compound & symmetry & case & method & calculated electronic band gap [eV] \\
\hline
Ga5AlAs6 & Cm & (001) biaxial strain, ε = +1.5% & revPBE+D3 & 0.32 \\
BaPbZr2O6 & Cm & -2.25% biaxial (100) strain at constant perpendicular cell length & DFT-LDA & 3.46 \\